Formula, System, Functional, Remark, Result
hydroxylated α-Al2O3(0001) surface with 15.3 bridging OH groups per nm², "C atom (in C6H16HfN2; bonded to 2 H, N and C; C-N 1.45 Å, C-C 1.53 Å) of the adsorbed product of the step O-H* + O-Hf(NEtMe)3* → (O)2Hf(NEtMe)2* + HNEtMe (earlier: Hf(NEtMe)4 binds at O-H and loses NEtMe as HNEtMe), adsorbed at an areal density of 0.73/nm²", PBEsol ΔSCF on r2SCAN+rVV10 geometries, "its lab check passed, but had no case like this; the product may have lower forms", "C 1s BE (vs. E_vac of the adsorbate-free surface, one-point calibration to experiment) 289.98 eV"
non-crystalline InGaZnO4 carrying 6.9 OH per nm² of surface, "C atom (bonded to 2 C and N) of intact adsorbed aniline, adsorbed at an areal density of 0.86/nm²", PBEsol ΔSCF on r2SCAN+rVV10 geometries, "its lab check passed, but had no case like this; one small patch, and a learned potential made the glass; the surface is metastable, as it has a lower form", "C 1s BE (vs. E_vac of the adsorbate-free surface, one-point calibration to experiment) 291.02 eV"
Ru(0001) surface with a 1/4 ML p(2×2) oxygen adlayer in hcp hollow sites, "C atom (in C9H9O3Ru; bonded to 3 C and Ru; one of 2 alike) of the adsorbed product of the step Ru(dmbd)(CO)3 → C9H9O3Ru* + H* (Ru(dmbd)(CO)3 dissociates at a C-H bond of one of the diene's methyls; dmbd = 2,3-dimethylbutadiene), adsorbed at an areal density of 0.99/nm²", r2SCAN ΔSCF on r2SCAN+rVV10 geometries, "its lab check passed, but had no case like this; the product may have lower forms", "EB(C 1s) (EF = 0, calibrated to one experimental line) 284.69 eV"
Cu(111) (clean surface), "C atom (bonded to 3 H and C) of intact adsorbed EtI, adsorbed at an areal density of 1.14/nm²", PBEsol ΔSCF on r2SCAN+rVV10 geometries, "its lab check passed, but had no case like this", "EB(C 1s) (EF = 0, calibrated to one experimental line) 285.00 eV"
"Si(100)-(2×1), with one H on each dimer atom", "C atom (in C2HF3O2; bonded to 3 F and C) of reacted CF3COOH (inserted into a surface Si-Si bond), coverage 0.85 per nm²", PBEsol ΔSCF on r2SCAN+rVV10 geometries, "other products may be lower; less sure, as electrons probably drifted into a level that the hole pulls down", "C 1s BE (vs. E_vac of the adsorbate-free surface, one-point calibration to experiment) 296.59 eV"
α-cristobalite SiO2(101) with 4.9 single silanols per nm², "C atom (bonded to 3 H and C; one of 6 alike) of intact adsorbed La(iPrCp)3, coverage 0.61 per nm²", r2SCAN ΔSCF on r2SCAN+rVV10 geometries, "its lab check passed, but had no case like this", "C 1s BE (vs. E_vac of the adsorbate-free surface, one-point calibration to experiment) 289.76 eV"
clean NiAl(110), "C atom (bonded to H and 2 O, and to Ni of the surface) of intact adsorbed HCOOH, adsorbed at an areal density of 1.08/nm²", PBEsol ΔSCF on r2SCAN+rVV10 geometries, "its lab check passed, but had no case like this", "EB(C 1s) (EF = 0, calibrated to one experimental line) 286.24 eV"
gaseous tris(acetylacetonato)rhodium (Rh(acac)3), "C atom (bonded to 3 H and C; one of 6 alike), isolated molecule", r2SCAN ΔSCF on r2SCAN+rVV10 geometries, "its lab check passed, but lacked some of these elements", "C 1s CEBE (vs. vacuum, calibrated to one measured line) 290.36 eV; C 1s CLS relative to C coordinated to 4 H in an isolated CH4 molecule -0.48 eV; C 1s CLS in the initial-state approximation, relative to C bonded to 4 H in an isolated CH4 molecule 0.49 eV; final-state relaxation contribution to the C 1s chemical shift from carbon bonded to 4 hydrogen atoms in the free CH4 molecule -0.97 eV"